According to HSE06 on r2SCAN geometries, an O atom (bonded to 1 Ga and 3 Zn at 1.89 to 2.17 Å) in amorphous form of InGaZnO<sub>4</sub> (quenched, defect-free, sample ID 5) (remark: such values missed their lab check; a learned potential made the glass) has a C_Q(¹⁷O) of 4.64 MHz.